Calculated properties

AgSbTe (Pnma)
functional: r2SCAN+rVV10
formation energy per atom: 0.0 eV/atom

Ho2Ir2Si (Immm)
functional: r²SCAN
formation energy per atom: -1.1 eV/atom

barium calcium titanium oxide (BaCaTi₂O₆) (Amm2)
functional: r²SCAN
formation energy per atom: -3.4 eV/atom

BaCr2O7 (C2/c)
functional: r2SCAN+U
formation energy per atom: -2.1 eV/atom

Ba₃BP₃O₁₂ (Ibca)
functional: PBE0
formation energy per atom: -2.9 eV/atom

holmium platinum oxide (Ho₂Pt₂O₇) (Fd3̄m)
functional: r²SCAN
formation energy per atom: -2.3 eV/atom

vanadium molybdenum oxide (VMo₂O₆) (P4₂/mnm)
functional: r2SCAN+U
formation energy per atom: -2.2 eV/atom

copper vanadium oxide (CuVO₄) (Imma)
functional: r2SCAN+U+rVV10
formation energy per atom: -1.5 eV/atom

Rh5Ge3 (Pbam)
functional: r²SCAN
formation energy per atom: -0.5 eV/atom

SnZn₂GeP₄ (I4̄)
functional: r²SCAN
formation energy per atom: -0.3 eV/atom

CeB₂O₄Cl (P1̄)
functional: HSE06+D3
formation energy per atom: -2.9 eV/atom

calcium aluminum oxide (Ca₃Al₂O₆) (I4/mmm)
functional: PBE0
formation energy per atom: -3.1 eV/atom
lab value: Ca3Al2O6 (Pa-3): formation enthalpy -861 kcal/mol (298 K)